lithium copper chloride LiCuCl$_{4}$ (No. 14) by AMSET without the carriers' screening of phonons (r²SCAN's bands fitted to HSE06's, with spin-orbit coupling) → share of polar phonons in the pure crystal's scattering of electrons at 300 K 99 %, ratio of the best axis's peak power factor with electrons at 300 K by AMSET to the worst axis's at that doping 4.6, peak power factor with electrons at 300 K by AMSET along the best axis 3.6 μW/(cm K²), conductivity with 10¹⁹ electrons per cm³ at 300 K by AMSET 14 S/cm, mobility with 10¹⁹ electrons per cm³ at 300 K by AMSET 9 cm²/(V s)